AgTaP2O6(P2O7) [P212121]
functional: DFT (r2SCAN)
band center of the strongest IR absorption: 935 1/cm
maximum IR mode intensity: 2997 km/mol
summed IR intensity ΣI_IR: 20797 km/mol
ω<sub>LO</sub>,max: 1336 1/cm

PrOBr [P4/nmm]
functional: DFT (r2SCAN)
band center of the strongest IR absorption: 340 1/cm
maximum IR mode intensity: 1268 km/mol
summed IR intensity ΣI_IR: 1766 km/mol
ω<sub>LO</sub>,max: 543 1/cm

ZrAsO<sub>4</sub> [Cm, monoclinic]
functional: DFT (r2SCAN)
band center of the strongest IR absorption: 712 1/cm
maximum IR mode intensity: 1505 km/mol
summed IR intensity ΣI_IR: 6669 km/mol
ω<sub>LO</sub>,max: 990 1/cm

strontium magnesium tantalate [P-3m1, trigonal]
functional: DFT (r2SCAN)
band center of the strongest IR absorption: 233 1/cm
maximum IR mode intensity: 2961 km/mol
summed IR intensity ΣI_IR: 15479 km/mol
ω<sub>LO</sub>,max: 880 1/cm

HgP<sub>2</sub> [Pna2<sub>1</sub>, orthorhombic]
functional: DFT (r2SCAN)
band center of the strongest IR absorption: 148 1/cm
maximum IR mode intensity: 82.2 km/mol
summed IR intensity ΣI_IR: 339 km/mol
ω<sub>LO</sub>,max: 464 1/cm

MnSb<sub>2</sub>O<sub>4</sub> [P4<sub>2</sub>/mbc, tetragonal]
functional: r²SCAN+U and HSE06
band center of the strongest IR absorption: 541 1/cm
maximum IR mode intensity: 1506 km/mol
summed IR intensity ΣI_IR: 4998 km/mol
ω<sub>LO</sub>,max: 705 1/cm

HgZnS2 [I-42d]
functional: DFT (r2SCAN)
band center of the strongest IR absorption: 226 1/cm
maximum IR mode intensity: 711 km/mol
summed IR intensity ΣI_IR: 1318 km/mol
ω<sub>LO</sub>,max: 330 1/cm

AlSrSi<sub>5</sub>O<sub>2</sub>N<sub>7</sub> [P1, triclinic]
functional: DFT (r2SCAN)
band center of the strongest IR absorption: 882 1/cm
maximum IR mode intensity: 1708 km/mol
summed IR intensity ΣI_IR: 17601 km/mol
ω<sub>LO</sub>,max: 1193 1/cm

Sn<sub>2</sub>ZnBeAs<sub>4</sub> [I-42m, tetragonal]
functional: DFT (r2SCAN)
band center of the strongest IR absorption: 482 1/cm
maximum IR mode intensity: 458 km/mol
summed IR intensity ΣI_IR: 1451 km/mol
ω<sub>LO</sub>,max: 487 1/cm

Bi<sub>4</sub>Se<sub>3</sub>S<sub>3</sub> [Pmc2<sub>1</sub>, orthorhombic]
functional: r²SCAN+rVV10 and r²SCAN
band center of the strongest IR absorption: 80 1/cm
maximum IR mode intensity: 1781 km/mol
summed IR intensity ΣI_IR: 7061 km/mol
ω<sub>LO</sub>,max: 280 1/cm

CsTmCdTe3 [Cmcm]
functional: r²SCAN+rVV10 and r²SCAN
band center of the strongest IR absorption: 96 1/cm
maximum IR mode intensity: 241 km/mol
summed IR intensity ΣI_IR: 700 km/mol
ω<sub>LO</sub>,max: 177 1/cm

InSiO<sub>3</sub> [P-31m, trigonal]
functional: DFT (r2SCAN)
band center of the strongest IR absorption: 607 1/cm
maximum IR mode intensity: 2731 km/mol
summed IR intensity ΣI_IR: 4401 km/mol
ω<sub>LO</sub>,max: 921 1/cm

KYHP3O10 [P-1]
functional: DFT (r2SCAN)
band center of the strongest IR absorption: 2761 1/cm
maximum IR mode intensity: 4232 km/mol
summed IR intensity ΣI_IR: 14640 km/mol
ω<sub>LO</sub>,max: 2836 1/cm

In<sub>2</sub>SrBa<sub>2</sub>As<sub>4</sub> [C2/m, monoclinic]
functional: r²SCAN+rVV10 and r²SCAN
band center of the strongest IR absorption: 147 1/cm
maximum IR mode intensity: 552 km/mol
summed IR intensity ΣI_IR: 2383 km/mol
ω<sub>LO</sub>,max: 231 1/cm

cubic perovskite UKO<sub>3</sub>
functional: r²SCAN+U and HSE06
band center of the strongest IR absorption: 442 1/cm
maximum IR mode intensity: 6029 km/mol
summed IR intensity ΣI_IR: 7353 km/mol
ω<sub>LO</sub>,max: 743 1/cm

RhInO<sub>3</sub> perovskite
functional: DFT (r2SCAN)
band center of the strongest IR absorption: 599 1/cm
maximum IR mode intensity: 504 km/mol
summed IR intensity ΣI_IR: 2668 km/mol
ω<sub>LO</sub>,max: 691 1/cm

MoCu<sub>2</sub>O<sub>5</sub> [C2/m, monoclinic]
functional: r²SCAN and HSE06
band center of the strongest IR absorption: 878 1/cm
maximum IR mode intensity: 1197 km/mol
summed IR intensity ΣI_IR: 5346 km/mol
ω<sub>LO</sub>,max: 1002 1/cm

WNbCa<sub>2</sub>O<sub>6</sub> [P2<sub>1</sub>/c, monoclinic]
functional: r²SCAN+U and HSE06
band center of the strongest IR absorption: 543 1/cm
maximum IR mode intensity: 2020 km/mol
summed IR intensity ΣI_IR: 13078 km/mol
ω<sub>LO</sub>,max: 687 1/cm

phosgenite (lead chlorocarbonate)
functional: DFT (r2SCAN)
band center of the strongest IR absorption: 1507 1/cm
maximum IR mode intensity: 2467 km/mol
summed IR intensity ΣI_IR: 5676 km/mol
ω<sub>LO</sub>,max: 1571 1/cm

PrCsS<sub>2</sub> [R-3m, rhombohedral]
functional: r²SCAN+rVV10 and r²SCAN
band center of the strongest IR absorption: 163 1/cm
maximum IR mode intensity: 1249 km/mol
summed IR intensity ΣI_IR: 1583 km/mol
ω<sub>LO</sub>,max: 280 1/cm

zinc tantalate [Pbcn, orthorhombic]
functional: DFT (r2SCAN)
band center of the strongest IR absorption: 256 1/cm
maximum IR mode intensity: 1964 km/mol
summed IR intensity ΣI_IR: 13162 km/mol
ω<sub>LO</sub>,max: 890 1/cm

Al<sub>2</sub>MgTe<sub>2</sub>Se<sub>2</sub> [P1, triclinic]
functional: r²SCAN+rVV10 and r²SCAN
band center of the strongest IR absorption: 286 1/cm
maximum IR mode intensity: 367 km/mol
summed IR intensity ΣI_IR: 2254 km/mol
ω<sub>LO</sub>,max: 379 1/cm

CrScSr<sub>3</sub>O<sub>6</sub> [R-3c, rhombohedral]
functional: r²SCAN+U and HSE06
band center of the strongest IR absorption: 330 1/cm
maximum IR mode intensity: 3158 km/mol
summed IR intensity ΣI_IR: 7848 km/mol
ω<sub>LO</sub>,max: 640 1/cm

Li₂TlPdBr₆ [P1̄, No. 2]
functional: r²SCAN+rVV10 and PBEsol+U
band center of the strongest IR absorption: 191 1/cm
maximum IR mode intensity: 420 km/mol
summed IR intensity ΣI_IR: 1630 km/mol
ω<sub>LO</sub>,max: 295 1/cm